| Formula | Symmetry | Theory | Hull distance [meV/atom] | Density [g/cc] | ΔEf with SOC [eV/atom] |
|---|---|---|---|---|---|
| Cs2InVI6 | #12 | r²SCAN+U+rVV10 | 107 | 4.67 | -1.036 |